First-principles data

crystal  case  functional  remark  r(Si-I) at the TS, bond formed [Å]  Si···Si separation in the transition state, a bond that is broken [Å]  lower bound on ν‡, the imaginary frequency at the saddle point [cm^-1]
Si(100)-(2×1) slab fully I-capped at the dimers, one I per dimer atom  etch step (*Si)2(*SiI)SiI + I(g) → (*Si)2SiI2 + *SiI• (I• breaking the Si-Si dimer bond), 1.18 nm² cell  r²SCAN+rVV10  includes the strain of a crowded layer; the saddle may be that of another motion  2.52  3.06  30